ordered In0.125Al0.875N (Cm), Er replacing In, ordered alloy
functional: r2SCAN with HSE06 band edges + a polaron self-interaction correction
remark: the host's gap may be too narrow; 4f levels left out
ε(+/0) − E$_v$: 0.54 eV
E$_c$ − ε(+/0): 4.00 eV

lone aluminum adatom on monolayer MoS$_2$
functional: transition-state theory on r2SCAN+rVV10
remark: this method missed its lab check on barriers; may depend on the cell and k-mesh
hop frequency per pathway in the easiest direction at 25 °C: 2.2e+09 s⁻¹
hop frequency per pathway in the easiest direction at 100 °C: 1.1e+10 s⁻¹
hop frequency per pathway in the easiest direction at 250 °C: 6.4e+10 s⁻¹
hop frequency per pathway in the easiest direction at 400 °C: 1.7e+11 s⁻¹

O vacancy with added F near the interface of SiO2 on Si0.75Ge0.25(001) strained to Si, 1.8 Å deep in a-SiO$_2$, measured from interface 1
functional: DFT (r2SCAN)
remark: one site in one model; the same calculation in HSE06 missed its lab check
thermodynamic charge-state transition energy (0/-1) from the valence band top of Si$_{0.75}$Ge$_{0.25}$: 0.52 eV

Al_2/NH-TiN(111) (full NH layer on the next N sites), minimum-energy configuration found, non-reacted with the surface
functional: RPBE
remark: the same calculation in r2SCAN+rVV10 missed its lab check; an idealized termination
E$_b$/n relative to isolated adatoms (positive = attractive): -0.13 eV
single-atom removal energy, referenced to an isolated adatom on the surface: -0.25 eV
per-atom energy with the bulk metal as zero: 0.45 eV
binding energy per atom relative to free atoms (positive = bound): 2.70 eV

amorphous phase of In-Ga-Zn-O with 1:1:4 cation stoichiometry, In atom (bonded to 6 O; 3.64 Å from the defect) at an O vacancy holding one H (charge +1; as H on metal; the missing O was bonded to 1 Ga and 2 Zn; nearest metals Zn at 1.9 Å, Ga at 1.9 Å, Zn at 2.3 Å, Zn at 3.5 Å and In at 3.6 Å)
functional: DFT (r2SCAN)
remark: not checked against measurements; a learned potential made the glass; without the cell's charged background, about 0.2 eV higher per unit of positive charge; with the core hole its sign may differ
In 1s XPS binding energy shift (initial-state approximation) referenced to the mean of all In sites in the defect-free film: 0.05 eV
initial-state In 1s core-level shift (CLS) from the same atom's binding energy in the pristine structure: 0.03 eV

the gas-phase reaction B(OMe)3 + HF → BF(OMe)2 + MeOH
functional: transition-state theory on r2SCAN-D4//PBE0-D3(BJ)
remark: not checked against measurements; the barrier from the reactants' complex may be much higher
log10(k′/s⁻¹), with k′ the pseudo-first-order rate constant at 100 Pa co-reactant and 200 °C: -3.5
log10(k′/s⁻¹), with k′ the pseudo-first-order rate constant at 100 Pa co-reactant and 300 °C: -2.3
log10(k′/s⁻¹), with k′ the pseudo-first-order rate constant at 100 Pa co-reactant and 400 °C: -1.5

ferroelectric orthorhombic zirconium oxide, $\mathrm{Ni_{i}}$
functional: DD-RSH-CAM
remark: a lower state may be missing; less sure for a partly filled d or f shell; this method missed its lab check
ε(2+/+) − E$_v$: 4.73 eV
E$_c$ − ε(2+/+): 1.74 eV
ε(+/-) − E$_v$: 5.46 eV
E$_c$ − ε(+/-): 1.01 eV
ε(-/2-) − E$_v$: 5.87 eV
E$_c$ − ε(-/2-): 0.60 eV

amorphous SiO2 with 4.1 OH per nm², band of the symmetric C-H stretch of CH3 bonded to N (2 modes per cell) at the reacting site before the step O-H* + O-SiMe2(NMe2)* → (O)2SiMe2* + HNMe2 (earlier: SiMe2(NMe2)2 binds at O-H and loses NMe2 as HNMe2), 1.5 nm² cell
functional: DFT-PBEsol
remark: one small patch, and a learned potential made the glass
average length of the stretching bonds: 1.108 Å

4H-SiC(0001), with one OH on each top Si atom, bis(ethylcyclopentadienyl)ruthenium adsorbed, 0.98 nm² cell, gas at 10 Pa
functional: transition-state theory on ωB97M-V//r2SCAN+rVV10
remark: not checked against measurements; on the hexagonally stacked one of this polytype's two terraces
log10(equilibrium coverage) of the molecularly adsorbed species at 250 °C, as a fraction of sites and with reactions neglected: -5.9

P21/c Hf$_{0.5}$Zr$_{0.5}$O$_2$ with 9.38% of the cations replaced by Sr, charge-balanced by O vacancies at 4.69% site concentration, fully relaxed, single Zr$_{15}$Hf$_{14}$Sr$_3$O$_{61}$ SQS
functional: r2SCAN+rVV10
effective coordination number around Sr: 6.3
d$_{mean}$(Sr), bond length: 2.442 Å
effective coordination number around Hf: 6.4
d$_{mean}$(Hf), bond length: 2.113 Å
effective coordination number around Zr: 6.4
d$_{mean}$(Zr), bond length: 2.135 Å

(Zn, Mo)-codoped w-GaN with Zn on 12.5% and Mo on 4.17% of cation sites, fully relaxed, single Ga$_{40}$Zn$_6$Mo$_2$N$_{48}$ SQS
functional: DFT-PBEsol
remark: not checked against measurements
a-axis lattice parameter: 3.204 Å
c lattice parameter: 5.202 Å

second intermediate in the aqueous cleavage of the Si-Ge bond of Si(OSiH3)3-GeH3 (a cluster model of SiGe under its native oxide) by HF2⁻, 3 further explicit waters, etchant at 1 mol/L, associative path; at this point: with the bond broken and a new group on the center
functional: B3LYP-D4/C-PCM
Si-Ge bond distance (bond to the leaving group): 4.163 Å
new-bond length d(Si–F): 1.607 Å
angle between the newly formed bond and the leaving-group bond: 169 deg

gas-phase reaction TeMeEt → TeMe + Et
functional: a collision-limit estimate on ωB97M(2)//PBE0-D3(BJ)
remark: not checked against measurements; spin-orbit coupling is treated only roughly
log₁₀ of the upper-bound high-pressure-limit rate coefficient in s⁻¹ at 200 °C: -5.4
log₁₀ of the upper-bound high-pressure-limit rate coefficient in s⁻¹ at 300 °C: -1.2
log₁₀ of the upper-bound high-pressure-limit rate coefficient in s⁻¹ at 400 °C: 1.7

HfO$_2$($\bar{1}$11) (monoclinic, fluorinated surface, 18.3 F/nm²), ligand transfer F* + AlCl(CH3)2 → CH3* + AlFCl(CH3), which hands CH3 to a top Hf atom (originally bonded to 5 F and 3 O; already with 2 CH3 in place of as many F), 1.31 nm^2 surface supercell
functional: HSE06-D3(BJ)//r2SCAN+rVV10
remark: not checked against measurements; a surface atom is also pulled from its site; the starting surface has a lower form; the surface is metastable, as it has a lower form
net reaction energy including product desorption, relative to the separated reactants: 0.93 eV
reaction energy with products still adsorbed, relative to the separated reactants: -1.29 eV
desorption energy of the product molecule: 2.22 eV

gaseous IrCp(NMe3), name: (cyclopentadienyl)(trimethylamine)iridium
functional: ωB97M-V//ωB97X-D3(BJ)
weight of Ir-centered 5d orbitals in the rearranged anion's excess-electron orbital: 88 %
weight of Ir-centered 6s orbitals in the rearranged anion's excess-electron orbital: 7 %
spatial extent (rms radius) of the excess-electron orbital in the anion at its rearranged geometry: 1.4 Å

uncovered (0001) face of ruthenium, Ru atom (in C9H9O3Ru; bonded to 7 C) of the adsorbed product of the step Ru(dmbd)(CO)3 → C9H9O3Ru* + H* (Ru(dmbd)(CO)3 dissociates at a C-H bond of one of the diene's methyls; dmbd = 2,3-dimethylbutadiene), at a coverage of 0.99/nm²
functional: PBEsol ΔSCF on r2SCAN+rVV10 geometries
remark: not checked against measurements; the product may have lower forms; a charge-transfer final state, so the main line may lie higher; less sure for a transition metal in a compound
core-level Ru 3d5/2 binding-energy shift (relative to Ru bonded to 7 C in gaseous Ru(dmbd)(CO)3, after adding the adsorbate-free surface's work function): -1.00 eV